Computed values

r²SCAN+rVV10 run on TiN/Al0.67Sc0.33N/TiN stack in short circuit ((0001)-oriented wurtzite film, Ti-terminated (111) electrodes), 8 cation planes thick, ordered alloy with zigzag chains of the rarer cation, rock-salt TiN strained to fit the film, abrupt single-domain model, with 1/3 N removed for each outermost cation at its top interface, polarized toward the top interface, at the interface that the polarization points toward (remark: not checked against measurements; the electrode is strained by up to 5.6%) finished: areal density of contacts from the film's Sc to the electrode's Ti = 21.7 per nm², shortest length of contacts from the film's Sc to the electrode's Ti = 2.75 Å, mean length of contacts from the film's Sc to the electrode's Ti = 3.64 Å, areal density of contacts from the film's Al to the electrode's Ti = 21.7 per nm², shortest length of contacts from the film's Al to the electrode's Ti = 2.91 Å, mean length of contacts from the film's Al to the electrode's Ti = 2.93 Å